DFT results

According to GGA-PBEsol, AlSb (aluminum antimonide) (space group F-43m) (under biaxial strain of -1% in the (111) plane) has an elastic strain energy of 2.274 meV atom⁻¹ and an average in-plane normal stress (+ tensile, − compressive) of -1.192 GPa.

At the HLE17 level, β-molybdenum monoboride (under biaxial strain of -1.6% in the (001) plane) shows a density of electronic states g(E) within roughly 0.2 eV on either side of the Fermi level of 0.450 states/eV per atom and an average vF of 5.603 10⁵ m/s.

According to r²SCAN, Au2 S3 Sn1 Te1 Zn1 (space group Cm) has a density of electronic states g(E) within roughly 0.2 eV on either side of the Fermi level of 0.102 states/eV per atom.

According to rVV10, Br1 F1 O1 Sn2 (space group Cmme) (remark: doubtful: it includes the strain energy of another functional's geometry) has an E_f of -1.70 eV per atom.

At the PET-MAD-S 1.6 (machine-learned potential) level, As5 Ga2 In3 (space group Imm2) shows a lowest optical-branch frequency at the BZ center (negative for an imaginary mode) of 49.95 cm-1, an orientation-averaged phonon thermal conductivity at 300 K of 14.83 W/(m·K) and an isotropic average of the lattice thermal conductivity tensor at 300 K in the absence of isotopic disorder of 14.88 W/(m·K).

According to PET-OMat-S (machine-learned potential), Cu2 Sn1 Te3 (space group Imm2) has an atomic volume of 29.4 Å^3/atom.

According to r²SCAN, Br2 Cs1 I4 In2 Y1 (space group P1) (uniaxially strained by +2% along [001]) (remark: doubtful: the differences between the cells may be largely numerical noise or rounding) has a calculated Eg (direct) of 2.967 eV.

According to HSE, Au3 Pt1 (space group I4/mmm) has an atomic volume of 16.9 Å^3/atom.

According to rev-vdW-DF2, Ag1 Hg2 In1 Se4 (space group I-42m) has a calculated bandgap energy of 0.00 eV.

According to vdW-DF-cx, Ga1 Mg1 Pd2 (space group P4/mmm) (remark: without LO-TO splitting) has an ω_max(Γ) of 298 cm-1.

At the r²SCAN level, Au1 Cu1 Pd1 (space group I4mm) (using the PdAuAg cell parameters) shows a product of resistivity and electron mean free path in the ab plane of 8.635 10⁻¹⁶ Ω m² and a (ρλ)_c of 11.41 10⁻¹⁶ Ω m².

At the HSE level, Al3 As2 Ga2 In1 P4 (space group C2) shows a mean bond length at the In site for 4-fold coordination of 2.558 Å and a mean bond length at the Al site for 4-fold coordination of 2.412 Å.

According to TASK, Cd1 Se2 Te1 Zn2 (space group P3m1) has a direction-averaged hole mass mh (harmonic mean) of 0.350 mₑ.

At the GGA-PBEsol level, Al1 Au2 Cu9 (space group P-3m1) shows an E_f of -0.08 eV per atom.

According to PET-OMAD-S (machine-learned potential), NbTaAl2 (space group Cmmm) has a lowest optical-branch frequency at the BZ center (negative for an imaginary mode) of 78.70 cm-1.

At the r2SCAN+rVV10 level, Cs1 I4 K2 Tl1 (space group P2/m) shows a me* of 0.56 mₑ.

At the GGA-PBEsol level, As1 Ba1 Co2 Sb1 (space group I4mm) shows a C33 of 88.96 GPa, a C44 of 48.97 GPa, a Poisson's ratio (Hill) of 0.284, a longitudinal sound speed in the polycrystalline material of 4.105 km s⁻¹, a transverse acoustic velocity vT in polycrystalline form of 2.255 km s⁻¹ and a Debye temperature ΘD from the average sound velocity of 273.8 K.

At the r2SCAN+rVV10 level, VWSe3Te (space group P3m1) shows an E_f of -0.60 eV per atom.

According to HISS, Al2 C2 Hf3 Zr1 (space group P3m1) has a calculated bandgap energy of 0.00 eV.

According to HSE, O2 S1 Se1 Sn1 Sr2 (space group Cm) has a calculated bandgap energy of 3.07 eV.

According to GGA-PBEsol, Cd2 Hg1 Te4 Zn1 (space group P3m1) (sheared by +4.5% between the [0001] and [11-20] axes) has an elastic strain energy of 2.605 meV atom⁻¹ and a stress in shear of 0.568 GPa.

According to HSE, Sc2S3 (scandium(III) sulfide) (space group C2/c) has an atomic volume of 21.2 Å^3/atom.

According to PET-OMat-S (machine-learned potential), Hf1 Ir1 Li1 Pb1 (space group F-43m) has a lowest optical-branch frequency at the BZ center (negative for an imaginary mode) of 127.5 cm-1.

At the r²SCAN level, Br1 Cd1 Cl1 O2 Sr2 (space group I4mm) shows a me* of 0.33 mₑ.